Simulation summary

When a Pca2_1 HfO₂ (100) slab in vacuum (6 cation layers) (polar axis c, 1×2 cell, bare, 2 Lu for Hf and 1 O vacancy per 51 Å² cell, dopants in the middle layers) is calculated with r2SCAN+rVV10 (remark: not checked against measurements; the doped film is only metastable), the ECN_av(Lu) is 5.85, the average length of the bonds formed by lutetium is 2.170 Å, the avg. Lu partial charge (Bader) is 2.09 e, the d_min(Lu–Lu) is 3.70 Å, the smallest separation between lutetium and a vacant oxygen site is 2.16 Å and the mean change of the bond vectors well away from the dopants is 0.12 Å.